Simulation summary

Crystal; Symmetry; Case; Method; Remark; Result
titanium disilicide; Cmcm; point defect O_i, most stable site, O next to 2 Si and 2 Ti, O taken from O2 gas; r2SCAN meta-GGA; not checked against measurements; "solution energy without ZPE correction -0.67 eV; dissolution energy including zero-point vibrational energy -0.63 eV"
rhodium metal; Fm-3m; Sc on Rh's site at the 1/2⟨110⟩ edge dislocation, Burgers vector 1/2⟨110⟩, line along ⟨112⟩, glide plane (111), one defect per 9.3 Å of line; r2SCAN on PBEsol geometries; this method missed its lab check in other metals; defect–dislocation interaction energy, with attraction counted as positive 0.65 eV
gaseous InHFCl⁻; -; doublet, anion of: chlorofluorohydridoindium; ωB97X-D3(BJ); -; "harm. freq. (mode 1/6, ascending) 115 cm-1; harm. freq. (mode 2/6, ascending) 272 cm-1; harm. freq. (mode 3/6, ascending) 440 cm-1; harm. freq. (mode 4/6, ascending) 449 cm-1; harm. freq. (mode 5/6, ascending) 474 cm-1; harm. freq. (mode 6/6, ascending) 1553 cm-1"
clean GaN(10-10); -; "reaction Al(CH3)3(g) → Al(CH3)2* + CH3* (dissociative adsorption; Al(CH3)2 goes to the N atom and CH3 to the Ga atom) at two top atoms that surface each other across a trough (bare Ga and bare N), 1.32 nm² cell"; ωB97M-V//r2SCAN+rVV10; r2SCAN+rVV10 missed its lab check on barriers; "surface reaction barrier from the adsorbed reactant, E_act 0.15 eV; ΔE‡ measured from the infinitely separated reactants -2.08 eV; reverse reaction barrier 0.43 eV"
SrZrO3 in its perovskite form; -; (001) film at +2% biaxial strain, space group Pnma, pseudocubic axes a ≤ b; GGA-PBEsol; the same calculation in PBEsol on the r2SCAN+rVV10 structure missed its lab check; "aa component of the electronic dielectric tensor 4.69; ion-clamped dielectric constant along b 4.69; high-frequency dielectric constant along c 4.64"
IrF adsorbed on Ir(111) precovered with 16.5 Si per nm²; -; 1.03 nm² cell; optB88-vdW//rev-vdW-DF2; "the same calculation in rev-vdW-DF2 missed its lab check on clean surfaces; the surface itself rearranges; the layer rearranges into a lower form than its reference; the layer is metastable"; "energy of formation from Ir(s), HF(g) and H2(g) -1.08 eV; change in E_ads with respect to the pristine surface (positive = less strongly bound) -1.65 eV"
one Fe atom on free-standing monolayer h-BN with a single B vacancy whose 3 rim atoms are replaced by O; -; -; r2SCAN+rVV10; this method missed its lab check; "E_ads at the most favorable site, referenced to the isolated atom, positive for binding 0.74 eV; energy at the top of the pass-through barrier, relative to the atom far from the sheet 1.42 eV; most favourable site energy per Fe atom relative to bulk Fe 4.14 eV; transition-state energy for passing through the sheet, relative to bulk Fe 6.30 eV; ΔE_min (ref. adatom on pristine sheet) -0.35 eV; ΔE_TS for passing through the sheet (ref. adatom on pristine sheet) 1.81 eV"
HfZrO4; Pc; interstitial O next to interstitial O, polar orthorhombic phase, Hf and Zr in alternate (001) planes, charge -1, spin 1/2, about C1 symmetry, nucleus: Zr with 9 O at 2.04 to 2.82 Å, 2.1 Å from the atom with the most spin; HSE06 hybrid DFT; "this charge is never the stable one; the isotropic part is numerically unsure by about 3 MHz; the isotropic part lacks core polarization"; ⁹¹Zr isotropic hyperfine coupling constant 15.3 MHz
wurtzite ZnO alloyed with Be at 41.7% of the cation sites; -; stress-free, one quasi-random Zn28Be20O48 cell, single domain; HSE06 hybrid DFT; not checked against measurements; "piezoelectric stress coefficient e33 0.57 C m⁻²; piezoelectric stress coefficient e31 -0.45 C m⁻²; piezoelectric stress coefficient e15 -0.21 C m⁻²; effective e31 of a clamped film -0.69 C m⁻²"
silicon-I; -; Pt_Si-H_i complex, charge +1, Cs symmetry, local vibrational mode: the 2nd highest of 2, mainly a stretch of Si-H; RPBE at r2SCAN's lattice; "the structure may be metastable in r2SCAN; may depend on the cell's size and k-points"; harmonic wavenumber ν̃ 864 cm-1
the gas-phase dissociative ionization e⁻ + BMe3(PH3) → BMe3 + PH3⁺ + 2 e⁻; -; -; PBE0-D3(BJ)//ωB97X-D3(BJ); not checked against measurements; thermodynamic energy threshold E_thr at 0 K 9.88 eV
oxidative addition MoBr4(g) + NH3(g) → MoH(NH2)Br4(g); -; -; transition-state theory with Eckart tunneling on r2SCAN-D4//ωB97X-D3(BJ); "the same calculation in ωB97M-V missed its lab check on rates; needs a change of spin, so may be far slower; may be far slower at low pressure"; "decadic logarithm of the infinite-pressure rate coefficient in cm³ s⁻¹ molecule⁻¹ for the singlet route at 100 °C -33.7; decadic logarithm of the infinite-pressure rate coefficient in cm³ s⁻¹ molecule⁻¹ for the singlet route at 200 °C -29.4; decadic logarithm of the infinite-pressure rate coefficient in cm³ s⁻¹ molecule⁻¹ for the singlet route at 300 °C -26.6; decadic logarithm of the infinite-pressure rate coefficient in cm³ s⁻¹ molecule⁻¹ for the singlet route at 400 °C -24.5"
180° polarization domain wall on (10-10) in wurtzite-structure Ga0.750La0.250N; -; the zigzag inversion boundary IDB*, one random arrangement of 216 sites; LDA on r2SCAN+rVV10 geometries; "not checked against measurements; the walls aren't all flat"; "domain wall energy 98 mJ/m²; average activation energy per unit wall area for moving a flat domain wall by one step 407 mJ/m²"
IGZO; P2/m; V_O-V_O complex, Ga and Zn ordered in rows, charge 0, on the O site with 2 Ga at 1.88 to 2.15 Å and 2 Zn at 1.97 Å; r2SCAN meta-GGA; the vacancy's electrons may be shared out unevenly; "average Bader charge of 2 Ga atoms 1.6 Å from the defect center 1.10 e; average Bader charge of 4 O atoms 2.5 Å from the defect center -1.29 e; average Bader charge of 4 Zn atoms 2.6 Å from the defect center 1.10 e; average Bader charge of 2 O atoms 3.4 Å from the defect center -1.30 e; average Bader charge of 4 O atoms 4.1 Å from the defect center -1.28 e"
a-Ta2O5 with a surface OH coverage of 4.7 per nm²; -; "reaction O-[C3H9Si]* + Hf(NMe2)4 → O-Hf(NMe2)3* + [C3H9Si]NMe2 (Hf(NMe2)4 = tetrakis(dimethylamido)hafnium) at a full inhibitor layer of (dimethylamino)trimethylsilane (bound by SiMe3(NMe2) + H* → SiC3H9* + C2H7N; 3.9 per nm²), 1.27 nm² cell, gas at 10 Pa"; transition-state theory on ωB97M-V//r2SCAN+rVV10; "not checked against measurements; from a constrained structure, not a true saddle; one patch of a glass that a learned potential made; the slab has a lower form; with estimated vibrations"; "Arrhenius activation energy for reaction from the adsorbed state (250 °C) 3.12 eV; log10 of the forward rate constant from the adsorbed state (s⁻¹) at 250 °C -21.6; lg of the reactive collision probability at the surface at 250 °C -34.0"
pentatitanium trisilicide; P63/mcm; dissolved Zn, rich limits set by the pure elements or spontaneous vacancies, ignoring other compounds; RPBE on r2SCAN geometries; the same calculation in r2SCAN missed its lab check; "Q (V_Ti mechanism, equilibrium, Ti-rich, from the most stable site) 6.70 eV; Q (V_Ti mechanism, equilibrium, Si-rich, from the most stable site) 3.56 eV"
clean Ru(0001); -; "N atom (bonded to 2 C and Hf, and to Ru of the surface; one of 3 alike) of intact adsorbed Hf(NMe2)4, coverage 0.99 per nm²"; RPBE ΔSCF on r2SCAN+rVV10 geometries; not checked against measurements; chemical shift of the nitrogen 1s binding energy relative to N with 2 C and one Hf as neighbours in TDMAH vapour, with the surface's pre-adsorption work function added 0.66 eV
Br⁻ production by DEA to gas-phase SO2Br2 with SO2Br as the neutral fragment; -; -; PBE0-D3(BJ)//ωB97X-D3(BJ); not checked against measurements; thermodynamic energy threshold E_thr at 0 K -1.40 eV
ZrSi2-type hafnium digermanide; -; r2SCAN structure, axes c < a < b; HSE06 hybrid DFT; -; "ρλ along the a axis at constant λ 19.1 ×10⁻¹⁶ Ω m²; ρ₀λ product along b (constant mean free path approximation) 47.0 ×10⁻¹⁶ Ω m²; ρ₀λ product along c (constant mean free path approximation) 16.6 ×10⁻¹⁶ Ω m²; constant-mean-free-path ρλ (harmonic mean over the three principal axes) 22.4 ×10⁻¹⁶ Ω m²"
Sc3MgRu2; P4/mmm; r2SCAN structure; LAK + Boltzmann transport with a constant mean free path; the same calculation in r2SCAN missed its lab check; "apparent carrier conc. n_Hall at 295 K (from magnitude of avg. R_H) 1.99 ×10²² cm⁻³; Hall mobility per nm of mean free path at 295 K 2.47 cm²/(V s)"
α-In2Se3 homobilayer (both tetrahedrally coordinated sides at the outer surfaces) switching from AbBcA BaCcB to AbBcA CbAaC by interlayer sliding; -; sites lettered from the bottom, anions in capitals; r2SCAN+rVV10; "this method missed its lab check; a layer's own planes slip at some shifts, so it may keep its form only by symmetry"; width of a shear domain wall in the Frenkel–Kontorova model 3.51 nm
hafnium nitride; Fm-3m; Mn on Hf's site at the coherent twin boundary through the cations on (111); r2SCAN meta-GGA; not checked against measurements; "segregation energy at the site closest to the fault plane (negative = bound) 0.623 eV; E_seg at the most stable site near the fault, negative for binding 0.022 eV; change in fault energy per 1% of sites, estimated for a dilute random solid solution 11.0 mJ/m²"
vanadium nitride; P-6m2; H trapped at a vacancy of N, H next to 6 V and 8 N, including the vacancy's formation, H taken from H2 gas, removed N referred to the pure element; PBEsol on rescaled r2SCAN geometries; not checked against measurements; "solution energy without ZPE correction 3.75 eV; dissolution energy with r2SCAN zero-point correction 3.79 eV"
Hf0.5Zr0.5O2:Lu,Ta (6.25 and 6.25 cat%, respectively) in the monoclinic P21/c phase; -; stress-free, one quasi-random Hf14Zr14Lu2Ta2O64 cell; r2SCAN+rVV10; -; "effective coordination number around Ta 6.6; mean bond length around Ta 2.045 Å; effective coordination number around O 3.4; mean bond length around O 2.131 Å"
appearance of Cl⁺ from gaseous SiHFCl under electron impact (co-products: SiHF + 2 e⁻); -; -; B2GP-PLYP-D3(BJ)//ωB97X-D3(BJ); not checked against measurements; thermodynamic energy threshold E_thr at 0 K 16.29 eV
amorphous SiBCN with 8% H (modelled as Si28B24N54C8H10); -; one Ne atom, at one cell's lowest site, centred 2.57 Å from the nearest atom of the undisturbed glass, closest contact Ne to H 2.58 Å; PBE0-D3(BJ) on r2SCAN+rVV10 geometries; "not checked against measurements; the glass is a bond-switching model"; dissolution energy (referenced to the free gas, negative if favorable) -0.08 eV
tungsten carbide; P-6m2; free-standing 4.97 nm thick (0001) film, 35 atomic layers, both faces W-terminated, 300 K, current along [1-100]; RPBE on rescaled r2SCAN geometries; "not checked against measurements; its bands differ slightly from the self-consistent ones"; "G_ball/W (ΔE_F = -0.2 eV) 25.1 G₀/nm; G_ball/W (ΔE_F = -0.1 eV) 22.3 G₀/nm; G_ball/W (ΔE_F = +0.1 eV) 16.5 G₀/nm; G_ball/W (ΔE_F = +0.2 eV) 14.8 G₀/nm"
monoclinic hafnia; -; point defect H_i, net spin 0 μB at charge +1 and 1 μB at charge 0, in a metastable form at charge 0; HISS; "one charge is never the lowest (negative U); from an extrapolated curve; such values missed their lab check"; "reorganization energy in charge state 0, from the optimized geometry of charge state +1 0.91 eV; HR factor, q = 0, starting at the q = +1 geometry 23"
Hf0.5Zr0.5O2:Ti (Pca2₁, Ti on 6.25% of cation sites); -; (111) film at +2% biaxial strain, one quasi-random Hf15Zr15Ti2O64 cell, uniform polarization reversal with oxygen crossing the cation planes, through Pbcm; r2SCAN meta-GGA; "the same calculation in r2SCAN+rVV10 missed its lab check; real films switch at far lower fields"; "intrinsic E_c from the steepest slope of the path (forward) 15.1 MV/cm; intrinsic coercive field for backward switching, from the steepest slope of the energy path 16.0 MV/cm"
wurtzite Al0.67Sc0.33N(0001) film sandwiched between two Pt(111) electrodes under short-circuit boundary conditions; -; 8 cation planes thick, ordered alloy with zigzag chains of the rarer cation, at -1% biaxial strain, fcc Pt strained to fit the film, abrupt single-domain model; TASK on r2SCAN+rVV10 geometries; "the same calculation in r2SCAN+rVV10 missed its lab check; includes any change in the interface's bonding"; change in electron Schottky barrier height on polarization reversal (P away from minus toward the electrode) -0.37 eV
Cu; Fm-3m; Al-P pair (Al on Cu's site and P on Cu's site), 108-site supercell, 2.71 Å apart, on lattice sites 2.53 Å apart, sharing 4 host neighbours; r2SCAN meta-GGA; this method missed its lab check on indium's pairs in Cu and Ag; binding energy (positive for attraction) -0.132 eV
C + Se system (two neutral atoms in free space); -; lowest electronic state found, relative to the separate atoms; scalar-relativistic Hartree-Fock; not checked against measurements; "pair potential V(r) at r = 0.125 Å 9691.9 eV; pair potential V(r) at r = 0.15 Å 6982.2 eV; pair potential V(r) at r = 0.2 Å 3983.8 eV; pair potential V(r) at r = 0.25 Å 2522.2 eV; pair potential V(r) at r = 0.3 Å 1725.6 eV; pair potential V(r) at r = 0.35 Å 1208.6 eV"